Q: What does r²SCAN+SOC give for BiTaSe4 (Cmmm) (remark: doubtful: it includes the strain energy of another functional's geometry)?
A: The formation enthalpy is -0.39 eV/atom.

Q: What does DFT (PBEsol) give for Ni3Sn (Fm-3m)?
A: The formation enthalpy is -0.18 eV/atom.
When Ni3Sn (LT, P63/mmc) is measured, the formation enthalpy is -93.8 kJ/mol (298 K).

Q: What does PET-OMAD-S+D3(BJ) (machine-learned potential) give for Cs2Te (Fdd2)?
A: The formation enthalpy is -1.00 eV/atom.
Experiment gives Cs2Te (Pnma) a formation enthalpy of -361.42 kJ/mol, or -1.2486 eV/atom (solution calorimetry).

Q: What does WC give for Al2GeHfO6 (P4/mmm) (remark: doubtful: it includes the strain energy of another functional's geometry)?
A: The formation enthalpy is -2.44 eV/atom.

Q: What does MACE-MPA-0+D3(BJ) (machine-learned potential) give for ScLuO3 (C2/m)?
A: The formation enthalpy is -3.78 eV/atom.

Task: estimate the SCAN result for TiNbN2 (Imma) (remark: doubtful: it includes the strain energy of another functional's geometry).
Answer: formation enthalpy -1.48 eV/atom

Q: What does DFT (PBEsol) give for Al2N5Sc2Y (R3m) (R3m-ordered, unlike-pair fraction 10%)?
A: The formation enthalpy is -1.62 eV/atom.

Task: estimate the RPBE result for In2N7Sc5 (C2/m) (C2/m-ordered, unlike-pair fraction 33%) (remark: doubtful: it includes the strain energy of another functional's geometry).
Answer: formation enthalpy -1.07 eV/atom

Task: estimate the PET-MAD-S 1.6 (machine-learned potential) result for AsGa3P2 (Imm2).
Answer: formation enthalpy -0.49 eV/atom

Task: estimate the DFT (PBEsol) result for BiLaO6Ru2 (R32).
Answer: formation enthalpy -1.58 eV/atom

Task: estimate the DFT-LDA result for Co3GePdSi3 (R3) (remark: doubtful: it includes the strain energy of another functional's geometry).
Answer: formation enthalpy -0.50 eV/atom

Task: estimate the BLYP result for In3N7Sc3Y (R3m) (remark: doubtful: it includes the strain energy of another functional's geometry).
Answer: formation enthalpy -1.03 eV/atom

Q: What does DFT (PBEsol) give for AlC2Mo3 MAX phase?
A: The formation enthalpy is -0.11 eV/atom.

Q: What does DFT-LDA give for Cl2InP2V (Cm) (remark: doubtful)?
A: The formation enthalpy is -0.54 eV/atom.

Task: estimate the DFT (PBE) result for Co16La2V (R3m).
Answer: formation enthalpy -0.05 eV/atom

Task: estimate the MACE-MPA-0 (machine-learned potential) result for Ba2O6TaZr (P4/mmm).
Answer: formation enthalpy -3.19 eV/atom